Simulation summary

HISS + one-dimensional multiphonon theory with HSE06 coupling run on HfO2 (space group Pca21), Lu on Hf's site, net spin 2 μB at charge +1 and 1 μB at charge 0 (remark: the same atoms are lower as another defect; the carrier changes its orbital on the way; from an extrapolated curve; near or past the s-wave limit, so it only shows fast capture; such values missed their lab check badly, and real capture can be far faster) finished: direct NMP hole capture cross section, 300 K, charge state 0 = 8.5e-15 cm²
r²SCAN + one-dimensional multiphonon theory with HSE06 coupling run on 4H-silicon carbide, Vac_C–Vac_C center, C(h) and C(k) sites, total magnetization 1 μ_B (q = +3) and 0 μ_B (q = +2) (remark: the pair isn't bound at some charges; one vibration describes it poorly; the repulsion is overstated; such values missed their lab check badly, and real capture can be far faster) finished: direct NMP hole capture cross section, 300 K, charge state +2 = 5.7e-22 cm²
DD-r²SCAN + one-dimensional multiphonon theory with HSE06 coupling run on β-Si3N4 (space group P63/m), Mg on Si's site, net spin 1 μB at charge -1 and 0 μB at charge -2 (remark: from an extrapolated curve; near or past the s-wave limit, so it only shows fast capture; such values missed their lab check badly, and real capture can be far faster) finished: direct NMP hole capture cross section, 300 K, charge state -2 = 1.3e-15 cm²
r²SCAN + one-dimensional multiphonon theory with HSE06 coupling run on α-gallium(III) nitride, point defect Os_Ga, spin magnetic moments of 2 and 1 μB in charge states +3 and +2, respectively (remark: the repulsion is overstated; such values missed their lab check badly, and real capture can be far faster) finished: direct NMP hole capture cross section, 300 K, charge state +2 = 3.3e-22 cm²
r²SCAN + one-dimensional multiphonon theory with HSE06 coupling run on IGZO (space group P2/m), point defect Mn_Ga, cation-ordered structure, total magnetic moment 2 μB for q = +2 and 3 μB for q = +1 (remark: one charge would lose its carrier to a band; such values missed their lab check badly, and real capture can be far faster) finished: direct NMP hole capture cross section, 300 K, charge state +1 = 2.1e-23 cm²